First-principles data

| Crystal | Symmetry | System | Theory | Remark | Result |
|---|---|---|---|---|---|
| tetragonal Pt₂Si | I4/mmm | isolated [110] wire in vacuum, 0.65 nm in diameter,, 12 atoms per repeat, as Pt8Si4, 300 K, current along the wire | RPBE on rescaled r2SCAN geometries | not checked against measurements; partly reconstructed from the ideal cut | ballistic conductance (Fermi level shifted by -0.2 eV) 2.01 G₀; ballistic conductance (Fermi level shifted by -0.1 eV) 2.22 G₀; ballistic conductance (Fermi level shifted by +0.1 eV) 2.07 G₀; ballistic conductance (Fermi level shifted by +0.2 eV) 2.87 G₀ |
| cubic Co | Fm-3m | isolated [110] wire in vacuum, 0.99 nm in diameter,, 18 atoms per repeat, 300 K, current along the wire | RPBE on rescaled PBEsol geometries | not checked against measurements; a lower magnetic state may have been missed | ballistic conductance 13.8 G₀; ballistic conductance per cross-sectional area 1.33 ×10¹⁵ S/m²; ratio to the bulk's ballistic conductance per area 0.834; ratio to the bulk's conductivity (at the same constant relaxation time) 0.903; share of the ballistic conductance in the majority spin channel 44 % |
| hexagonal Re | P6₃/mmc | isolated [2-1-10] wire in vacuum, 0.64 nm in diameter,, 6 atoms per repeat, 300 K, current along the wire | PBEsol on rescaled r2SCAN geometries | not checked against measurements | ballistic conductance (Fermi level shifted by -0.2 eV) 5.14 G₀; ballistic conductance (Fermi level shifted by -0.1 eV) 5.05 G₀; ballistic conductance (Fermi level shifted by +0.1 eV) 5.77 G₀; ballistic conductance (Fermi level shifted by +0.2 eV) 5.04 G₀ |
| trigonal Ni₂Al₃ | P-3m1 | isolated [10-10] wire in vacuum, 0.61 nm in diameter,, 15 atoms per repeat, as Al9Ni6, 300 K, current along the wire | DFT-r2SCAN | not checked against measurements | ballistic conductance (Fermi level shifted by -0.2 eV) 4.53 G₀; ballistic conductance (Fermi level shifted by -0.1 eV) 2.89 G₀; ballistic conductance (Fermi level shifted by +0.1 eV) 2.69 G₀; ballistic conductance (Fermi level shifted by +0.2 eV) 3.87 G₀ |
| ZrSi2 | Cmcm | free-standing 0.93 nm diameter [001] nanowire, 15 atoms per repeat, as Zr5Si10, 300 K, current along the wire | DFT-r2SCAN | not checked against measurements; partly reconstructed from the ideal cut; magnetic here, unlike the bulk, perhaps spuriously; very sensitive to the Fermi level | ballistic conductance (Fermi level shifted by -0.2 eV) 3.42 G₀; ballistic conductance (Fermi level shifted by -0.1 eV) 3.19 G₀; ballistic conductance (Fermi level shifted by +0.1 eV) 2.52 G₀; ballistic conductance (Fermi level shifted by +0.2 eV) 4.68 G₀ |
| trigonal Cu₂Al₃ | P-3m1 | isolated [2-1-10] wire in vacuum, 0.74 nm in diameter,, 12 atoms per repeat, as Al7Cu5, 300 K, current along the wire | PBEsol on rescaled r2SCAN geometries | not checked against measurements; partly reconstructed from the ideal cut | ballistic conductance 5.32 G₀; ballistic conductance per cross-sectional area 0.971 ×10¹⁵ S/m²; ratio to the bulk's ballistic conductance per area 1.67; ratio to the bulk's conductivity (at the same constant relaxation time) 1.79 |
| cubic AuAl₂ | Fm-3m | isolated [110] wire in vacuum, 1.07 nm in diameter,, 21 atoms per repeat, as Al14Au7, 300 K, current along the wire | PBEsol on rescaled r2SCAN geometries | not checked against measurements; partly reconstructed from the ideal cut | ballistic conductance 6.61 G₀; ballistic conductance per cross-sectional area 0.575 ×10¹⁵ S/m²; ratio to the bulk's ballistic conductance per area 0.801; ratio to the bulk's conductivity (at the same constant relaxation time) 0.548 |
| tetragonal Ru₂Al₃ | I4/mmm | isolated [110] wire in vacuum, 0.44 nm in diameter,, 5 atoms per repeat, as Al3Ru2, 300 K, current along the wire | DFT-r2SCAN | not checked against measurements; magnetic here, unlike the bulk, perhaps spuriously; functionals differ widely on its moments; its moments gain little, and may vanish with more k-points | ballistic conductance 1.07 G₀; ballistic conductance per cross-sectional area 0.532 ×10¹⁵ S/m²; ratio to the bulk's ballistic conductance per area 1.04; ratio to the bulk's conductivity (at the same constant relaxation time) 0.701; share of the ballistic conductance in the majority spin channel 47 % |
| cubic TaN | Fm-3m | isolated [111] wire in vacuum, 0.65 nm in diameter,, 24 atoms per repeat, as Ta12N12, 300 K, current along the wire | RPBE on rescaled r2SCAN geometries | not checked against measurements; partly reconstructed from the ideal cut; functionals differ widely on its moments; gapped, so only thermal carriers conduct and the value is very unsure | ballistic conductance 0.0183 G₀; ballistic conductance per cross-sectional area 0.0042 ×10¹⁵ S/m²; ratio to the bulk's ballistic conductance per area 0.0025; ratio to the bulk's conductivity (at the same constant relaxation time) 0.0002 |
| cubic Mo₃Si | Pm-3n | isolated [100] wire in vacuum, 0.78 nm in diameter,, 16 atoms per repeat, as Mo12Si4, 300 K, current along the wire | PBEsol on rescaled r2SCAN geometries | not checked against measurements | ballistic conductance (Fermi level shifted by -0.2 eV) 7.49 G₀; ballistic conductance (Fermi level shifted by -0.1 eV) 6.52 G₀; ballistic conductance (Fermi level shifted by +0.1 eV) 5.30 G₀; ballistic conductance (Fermi level shifted by +0.2 eV) 5.58 G₀ |
| Ni2Si | Pnma | free-standing 0.81 nm diameter [100] nanowire, 24 atoms per repeat, as Ni16Si8, 300 K, current along the wire | PBEsol on rescaled r2SCAN geometries | not checked against measurements; partly reconstructed from the ideal cut; very sensitive to the Fermi level | ballistic conductance (Fermi level shifted by -0.2 eV) 3.24 G₀; ballistic conductance (Fermi level shifted by -0.1 eV) 3.28 G₀; ballistic conductance (Fermi level shifted by +0.1 eV) 4.02 G₀; ballistic conductance (Fermi level shifted by +0.2 eV) 5.48 G₀ |
| tetragonal Al₃Hf | I4/mmm | isolated [110] wire in vacuum, 0.56 nm in diameter,, D022 structure, 8 atoms per repeat, as Al6Hf2, 300 K, current along the wire | PBEsol on rescaled r2SCAN geometries | not checked against measurements; partly reconstructed from the ideal cut; functionals differ widely on its moments; another spin state competes | ballistic conductance (Fermi level shifted by -0.2 eV) 3.08 G₀; ballistic conductance (Fermi level shifted by -0.1 eV) 3.24 G₀; ballistic conductance (Fermi level shifted by +0.1 eV) 3.68 G₀; ballistic conductance (Fermi level shifted by +0.2 eV) 3.87 G₀ |
| Nb3Al | Pm-3n | free-standing 0.42 nm diameter [100] nanowire, 4 atoms per repeat, as AlNb3, 300 K, current along the wire | PBEsol + non-self-consistent spin-orbit coupling on rescaled r2SCAN geometries | not checked against measurements; gapped, so only thermal carriers conduct and the value is very unsure | ballistic conductance 0.0013 G₀; ballistic conductance per cross-sectional area 0.0007 ×10¹⁵ S/m²; ratio to the bulk's ballistic conductance per area 0.0008; ratio to the bulk's conductivity (at the same constant relaxation time) 0.0005 |
| cubic OsAl | Pm-3m | isolated [110] wire in vacuum, 0.8 nm in diameter,, 16 atoms per repeat, as Al8Os8, 300 K, current along the wire | PBEsol + non-self-consistent spin-orbit coupling on rescaled r2SCAN geometries | not checked against measurements; partly reconstructed from the ideal cut; functionals differ widely on its moments; its moments gain little, and may vanish with more k-points; run without spin, though it may be magnetic | ballistic conductance (Fermi level shifted by -0.2 eV) 4.09 G₀; ballistic conductance (Fermi level shifted by -0.1 eV) 4.55 G₀; ballistic conductance (Fermi level shifted by +0.1 eV) 3.66 G₀; ballistic conductance (Fermi level shifted by +0.2 eV) 3.05 G₀ |
| cubic PtAl₂ | Fm-3m | isolated [100] wire in vacuum, 0.94 nm in diameter,, 24 atoms per repeat, as Al16Pt8, 300 K, current along the wire | PBEsol + non-self-consistent spin-orbit coupling on rescaled r2SCAN geometries | not checked against measurements | ballistic conductance 5.03 G₀; ballistic conductance per cross-sectional area 0.561 ×10¹⁵ S/m²; ratio to the bulk's ballistic conductance per area 0.645; ratio to the bulk's conductivity (at the same constant relaxation time) 0.334 |
| PdSi | Pnma | free-standing 0.47 nm diameter [010] nanowire, 4 atoms per repeat, as Pd2Si2, 300 K, current along the wire | RPBE on rescaled r2SCAN geometries | not checked against measurements; gapped, so only thermal carriers conduct and the value is very unsure | ballistic conductance 0.787 G₀; ballistic conductance per cross-sectional area 0.347 ×10¹⁵ S/m²; ratio to the bulk's ballistic conductance per area 0.715; ratio to the bulk's conductivity (at the same constant relaxation time) 0.605 |